Simulation summary

Calculations on one Kr atom in amorphous phase of Nb2O5 (at one cell's bottleneck, in a ring of 6 Nb and 6 O atoms, centred 2.06 Å from the nearest atom of the undisturbed glass, closest contact Kr to O 2.77 Å, at the transition state) with r2SCAN+rVV10 (remark: a learned potential made the glass; bonds of the glass change) yield a Kr Bader charge of 0.02 e, a maximum host-atom displacement of 0.87 angstrom and a deformation energy of the glass of 0.56 eV.